α-cristobalite SiO2(101) with 4.9 single silanols per nm², Ga atom (bonded to 3 I, and to O of the surface) of intact adsorbed GaI3, coverage 0.61 per nm²; PBEsol ΔSCF on r2SCAN+rVV10 geometries (remark: not checked against measurements); Ga 2p3/2 chemical shift referenced to the gallium atom bonded to 3 I in the free GaI₃ molecule: -1.00 eV
otherwise H-saturated 2×1 Si₀.₅Ge₀.₅(001) surface, band of the rock of GeH3 bonded to Si (mixed with the motion of the slab's own bonds; 4 modes per cell) at the reacting site after the step Ge2H6(g) → GeH3* + GeH3* (at the two atoms of one dimer (bare Si and bare Si)), cell area 2.5 nm²; r2SCAN+rVV10 (remark: the product may have lower forms); harmonic frequency ω of the band's lowest-frequency mode: 462 cm-1; highest harmonic frequency in the band: 487 cm-1
reaction TaH2(NH2)Cp2* → TaH(NH2)Cp2* + H* on N-terminated ε-TaN(10-11); harmonic transition-state theory on optB88-vdW//rev-vdW-DF2 (remark: the same calculation in rev-vdW-DF2 missed its lab check on barriers; an adsorbate's ring lies on the surface, and has nearly left its metal; an H atom lies under the surface at this top, so a lower path may exist); 300 °C reverse rate constant per site at unit coverages, log10(k/s⁻¹): 2.0
monoclinic hafnia in P2₁/c, No. 14, sulfur-for-oxygen substitution complexed with an oxygen-site vacancy (S_O–V_O), charge +1, spin 1/2, on the O site with 3 Hf at a mean 2.08 Å and the O site with 3 Hf at a mean 2.08 Å, about C1 symmetry, nucleus: S with 4 Hf at 2.37 to 2.94 Å, part of the defect, 3.82 Å from the atom with the most spin; PBEsol on HSE06 geometries (remark: the isotropic part lacks core polarization); isotropic hyperfine parameter a for ³³S: 30.2 MHz; b(³³S) [A∥ = a + 2b]: 2.99 MHz
Ga vacancy near the SiO₂/GaN interface, polar faces, GaN (0001) Ga-face against SiO₂, interface 1, 5.9 Å into GaN, site bonded to 4 N; HISS (remark: one site in one model; not converged with the cell's size; an unsure charge correction; the same calculation in HSE06 missed its lab check); thermodynamic charge transition level ε(-1/-2) referenced to the GaN valence band maximum: 2.11 eV; thermodynamic charge transition level ε(-2/-3) referenced to the GaN valence band maximum: 2.54 eV
hydroxylated α-Al₂O₃(0001) with 15.3 bridging OH per nm², reaction O-H* + AlHMe2 → O-AlMe2* + H2 (first ligand exchange), 1.37 nm² supercell; transition-state theory on rev-vdW-DF2//r2SCAN+rVV10 (remark: r2SCAN+rVV10 missed its lab check on barriers; a higher saddle may lie on the way; other bonds change too); base-10 logarithm of the forward reaction rate constant (s⁻¹) from the adsorbed complex at 100 °C: 8.6; base-10 logarithm of the forward reaction rate constant (s⁻¹) from the adsorbed complex at 200 °C: 9.4; base-10 logarithm of the forward reaction rate constant (s⁻¹) from the adsorbed complex at 300 °C: 10.0; base-10 logarithm of the forward reaction rate constant (s⁻¹) from the adsorbed complex at 400 °C: 10.4
surface obtained by adding 21.2 H atoms per nm² to bare W(110), recoil ejection of W from the surface, kick along the outward normal to the W atom, which has 10 W-W and 4 W-H bonds to the surface and lies 1.21 Å below the highest atom, 0.85 nm² cell at 0 K, one trajectory after a recoil of 10.82 eV, the departing fragment being the kicked atoms with any ligands that hung on them, less any that have broken away; r2SCAN molecular dynamics; normal-component kinetic energy of the leaving fragment at 16.19 fs: 9.33 eV; normal-component kinetic energy of the leaving fragment at 33.79 fs: 7.60 eV; normal-component kinetic energy of the leaving fragment at 51.39 fs: 6.06 eV; normal-component kinetic energy of the leaving fragment at 73.39 fs: 4.37 eV; normal-component kinetic energy of the leaving fragment at 99.79 fs: 2.58 eV; normal-component kinetic energy of the leaving fragment at 137.19 fs: 0.90 eV
gaseous Co(CO)2, name: dicarbonylcobalt; binary-encounter-Bethe (BEB) theory on Hartree-Fock orbitals with an ωB97M-V threshold (remark: not checked against measurements); total electron-impact ionization cross section at 8 eV: 0.165 Å²; total electron-impact ionization cross section at 12 eV: 0.796 Å²
amorphous Ga-Zn oxide (Ga:Zn = 1:1), Ga atom (bonded to 4 O; 3.63 Å from the defect) at an O vacancy (charge +2; the missing O was bonded to 1 Ga and 2 Zn; nearest metals Ga at 2.3 Å, Zn at 2.4 Å, Zn at 2.9 Å, Ga at 2.9 Å and Ga at 3.1 Å); LAK on r2SCAN geometries (remark: such values missed their lab check; a learned potential made the glass); C_Q (e²qQ/h) of ⁷¹Ga: 14.1 MHz
aluminum arsenide (AlAs), oxygen-for-arsenic substitution complexed with a silicon-for-aluminum substitution (O_As–Si_Al), energetically preferred configuration in each charge state; DFT-HSE06 (remark: it may have changed its form; not checked against measurements); charge transition level ε(+1/0) relative to the VBM at -2% biaxial strain in the (001) plane, most favorable defect orientation: 0.436 eV
H₂O₂* → 2 OH* on PF₃-precovered Ir(111) (2.9 PF₃/nm²), surface cell area 1.03 nm²; rev-vdW-DF2 (remark: not checked against measurements); ΔE_rxn (species adsorbed separately): -2.33 eV
β-Si3N4(0001) with 6.0 NH2 and 6.0 NH per nm², etch step (*N)2(*NH)Si(CF3) + HF(g) → (*N)2SiF(CF3) + *NH2 (HF breaking the Si-N back bond (to *NH)), 1.50 nm² cell; r2SCAN+rVV10 (remark: this method missed its lab check on barriers; a higher saddle may lie on the way; the path runs on past a lower adduct); reaction barrier measured from the adsorbed initial state: 2.05 eV
IrCl adsorbed on the Al(CH₃)-precovered (6.8 nm⁻²), Al/Ir-terminated IrAl(110) surface, surface cell area 1.02 nm²; optB88-vdW//rev-vdW-DF2 (remark: the same calculation in rev-vdW-DF2 missed its lab check on clean surfaces); E_form (ref. Ir(s), HCl(g), H₂(g)): -1.95 eV; weakening of adsorption relative to the clean surface (positive if weaker): -1.91 eV
amorphous Y2Si2O7, reaction Si-O + NH3 → Si-NH2 + H-O of one molecule with one Si-O bond, at one 1.65 Å bond picked for a low product, with the attacked Si bonded to 4 O, and the leaving O to 1 Si and 2 Y at angles of 92° and 122° to the bond; rev-vdW-DF2 on r2SCAN+rVV10 geometries (remark: not checked against measurements; a learned potential made the glass; other bonds change too; the search is unsure in glasses with a metal); relative energy ΔE of the reactant complex (free gas + empty glass = 0): 1.40 eV
zircon-type hafnium orthosilicate, boron-for-silicon substitution complexed with silicon on the hafnium site (B_Si–Si_Hf), charge -2, Cs symmetry, atom: the defect's B, with 4 O as neighbours; DFT-r2SCAN; largest eigenvalue of the on-site force-constant matrix (all other atoms held fixed): 29.6 eV/Å²; middle eigenvalue of the on-site force-constant matrix with all other atoms held fixed: 27.4 eV/Å²; self-force constant along the softest principal axis with the rest of the lattice frozen: 16.6 eV/Å²
reaction NiCp(NO)* → Ni(NO)* + (Cp)* on Al-terminated Ni2Al3(10-11); r2SCAN+rVV10//rev-vdW-DF2 (remark: the same calculation in rev-vdW-DF2 missed its lab check; it probably has a faster way to split; no saddle, and the path may rise further); top of the proposed energy profile, referenced to the adsorbed reactant: 0.47 eV; highest energy on the proposed pathway, relative to the vapor-phase reactant: -3.15 eV
cubic Y2O3 in Ia-3, Ti on Y's site, in its lowest form at each charge; DFT-HSE06 (remark: not checked against measurements); relaxation volume for q = -1, E_F at the VBM: -3.3 Å3; relaxation volume ΔV_rel of the -1 charge state, Fermi energy at the conduction band edge: -8.0 Å3
Mg4 cluster on Pt(111), lowest-lying isomer found, unreacted with the support; r2SCAN+rVV10 (remark: this method missed its lab check; the program warned about an electronic state); average adatom–adatom binding energy per atom of the cluster, isolated-adatom reference (positive = attractive): -0.24 eV; dissociation energy for loss of one atom as an isolated adatom: -0.42 eV; E/atom above the bulk metal: -1.45 eV; E_b = (E_slab + n E_atom − E_cluster/slab)/n: 3.27 eV; ΔE of fission into supported clusters of size 2 and 2: -0.40 eV
rhombohedral LAO in R-3c, No. 167, nitrogen-for-oxygen substitution complexed with a nitrogen-for-oxygen substitution (N_O–N_O), charge +2, C1 symmetry, local vibrational mode: the only one, mainly a stretch of N-N; PBEsol at r2SCAN's lattice (remark: its lab check passed, but had no case like this); vibrational frequency in the harmonic approximation: 1392 cm-1
amorphous indium gallium zinc oxide with an atomic ratio of In:Ga:Zn = 1:3:2, Ga atom (bonded to 4 O; 2.82 Å from the defect) at interstitial H (charge +1; as a hydroxyl; nearest metals Zn at 2.4 Å, In at 2.5 Å, Zn at 2.6 Å, Ga at 2.8 Å and Zn at 3.5 Å); DFT-r2SCAN (remark: such values missed their lab check; a learned potential made the glass); C_Q (e²qQ/h) of ⁷¹Ga: 14.6 MHz; EFG asymmetry parameter η: 0.69
glassy InGaZnO₄, O atom (neighbours Ga at 1.85 Å (which has 4 O), Zn at 1.99 Å (4 O), Zn at 2.00 Å (4 O), In at 2.44 Å (5 O); 1.94 Å from the defect) at an O vacancy (charge +2; the missing O was bonded to 1 In and 2 Zn; nearest metals Zn at 2.0 Å, In at 2.2 Å, Zn at 2.4 Å, Ga at 2.7 Å and Ga at 2.7 Å); HSE06 on r2SCAN geometries (remark: such values missed their lab check; a learned potential made the glass); oxygen-17 quadrupolar coupling C_Q: -1.60 MHz; EFG asymmetry parameter η: 0.31
zinc(II) selenide (ZnSe), hydrogen-for-selenium substitution (H_Se), charge state +1, off-center H, free-carrier scattering neglected, defect concentration 1×10²⁰ cm⁻³; PBEsol (partly with r2SCAN force constants) + T-matrix and Boltzmann transport (remark: the same calculation in r2SCAN missed its lab check on dopants that give free carriers; the defect's scattering is probably a little low); avg. phonon-defect relaxation rate 1/τ_def (f = 0.5 THz): 0.40 ns⁻¹; avg. phonon-defect relaxation rate 1/τ_def (f = 1 THz): 12 ns⁻¹; avg. phonon-defect relaxation rate 1/τ_def (f = 1.5 THz): 77 ns⁻¹; avg. phonon-defect relaxation rate 1/τ_def (f = 2 THz): 67 ns⁻¹; avg. phonon-defect relaxation rate 1/τ_def (f = 3 THz): 88 ns⁻¹
diamond-cubic Ge in Fd-3m, Bi on Ge's site next to S on Ge's site, at the measured lattice, charge +1, C3v symmetry, atom: the defect's S, with 3 Ge as neighbours; DFT-PBEsol; Einstein frequency along the stiffest axis (all other atoms fixed, 64-site supercell, single k-point): 252 cm-1
Nb₂O₅ with an amorphous structure, one triplet O2 molecule, at one cell's bottleneck, in a ring of 8 Nb and 8 O atoms, centred 1.94 Å from the nearest atom of the undisturbed glass, closest contact O to O 2.37 Å, at the transition state; r2SCAN+rVV10 (remark: a learned potential made the glass; bonds of the glass change; the search can miss sites where the gas takes an electron or reacts; a lower path may be missing); net charge of the molecule from Bader analysis: -0.04 e; ratio of the molecule's spin magnetic moment to its gas-phase value: 0.98; intramolecular bond distance: 1.225 Å; Δr_max of the host atoms: 1.31 Å; E_strain (glass): 1.36 eV; residual deformation energy of the host after guest removal: 0.30 eV